{"compound": "AgClF", "space_group": "No. 65", "method": "r2SCANh", "total magnetic moment per atom [Bohr magnetons per atom]": 0.3}